Calculated properties

- MoP(0001) (P-6m2) contact to MoS$_2$(0001) (R3m): r2SCAN+rVV10 with HSE06 band edges (remark: this method failed a lab check: a barrier's change between two metals on one substrate) n-type SBH 0.51 eV, p-type SBH 0.90 eV
- 4H-SiC channel with an amorphous Ga$_{0.8}$Hf$_{0.2}$O$_{1.6}$ dielectric: r2SCAN with hybrid band edges (remark: a learned potential made the glass; this method failed a lab check: barrier for electrons) band offset CBM(Ga$_{0.8}$Hf$_{0.2}$O$_{1.6}$) − CBM(4H-SiC) -0.437 eV
- CuTe(001) (Pmmn) contact to PbTiO$_3$(100) (P4mm): r2SCAN+rVV10 with HSE06 band edges (remark: this method failed a lab check: a barrier's change between two metals on one substrate) n-type SBH 1.82 eV, p-type SBH 1.04 eV
- PtTe$_2$/single-layer h-BN junction: r2SCAN+rVV10 with HSE06 band edges n-type SBH 3.15 eV, p-type SBH 2.47 eV
- film of Pd(001) on Bi$_2$O$_3$(−101) (bismite structure): r2SCAN+rVV10 with HSE06 band edges n-type SBH 1.84 eV
- I4/mmm ZrAl3(001) on Fm-3m NaF(100): r2SCAN+rVV10 with HSE06 band edges (remark: this method failed a lab check: a barrier's change between two metals on one substrate) n-type SBH 1.79 eV, p-type SBH 7.05 eV
- amorphous La0.7Si0.3O1.65 on Si: r2SCAN with hybrid band edges (remark: a learned potential made the glass; this method failed its lab check) band offset CBM(La$_{0.7}$Si$_{0.3}$O$_{1.65}$) − CBM(Si) 2.28 eV, band offset VBM(Si) − VBM(La$_{0.7}$Si$_{0.3}$O$_{1.65}$) 2.641 eV
- Imm2 Cu2GeTe3(010) on P63mc CdS(11-20): r2SCAN+rVV10 with HSE06 band edges (remark: this method failed a lab check: a barrier's change between two metals on one substrate) n-type SBH 0.40 eV, p-type SBH 1.79 eV
- Ti$_5$Ge$_3$/AlN(10-10) Schottky contact: r2SCAN with HSE06 band edges (remark: this method failed its lab check) n-type SBH 2.60 eV, p-type SBH 3.01 eV
- YPt$_2$(110) (Fd-3m) contact to Rb$_2$CaH$_4$(001) (I4/mmm): r2SCAN+rVV10 with HSE06 band edges (remark: this method failed a lab check: a barrier's change between two metals on one substrate) n-type SBH 0.97 eV, p-type SBH 3.45 eV
- Pt$_2$Si(112) (I4/mmm) contact to Ca$_3$AsN(100) (Pnma): r2SCAN+rVV10 with HSE06 band edges (remark: this method failed a lab check: a barrier's change between two metals on one substrate) n-type SBH 1.49 eV, p-type SBH 0.14 eV
- Pt$_2$Si/Si(111) Schottky contact, with interfacial Ga: r2SCAN with HSE06 band edges (remark: this method failed its lab check) n-type SBH 0.68 eV, p-type SBH 0.44 eV
- IrO$_2$(110) (P4$_2$/mnm) contact to ZnIn$_2$Te$_4$(100) (I-4): r2SCAN+rVV10 with HSE06 band edges (remark: this method failed a lab check: a barrier's change between two metals on one substrate) n-type SBH 0.86 eV, p-type SBH 0.59 eV
- film of Bi(0001) on LaScO$_3$(001) (orthorhombic perovskite structure): r2SCAN+rVV10 with HSE06 band edges n-type SBH 3.07 eV
- La(0001) (P6$_3$/mmc) contact to MoTe$_2$(0001) (P6$_3$/mmc): r2SCAN+rVV10 with HSE06 band edges (remark: this method failed a lab check: a barrier's change between two metals on one substrate) n-type SBH 0.32 eV, p-type SBH 0.89 eV
- PdCoO$_2$/InP(110) Schottky contact: r2SCAN with HSE06 band edges (remark: this method failed a lab check: a barrier's change between two contacts on one III–V crystal; this method failed a lab check: a barrier's change between two nitrides or other such compounds on Si or Ge) n-type SBH 0.54 eV, p-type SBH 0.80 eV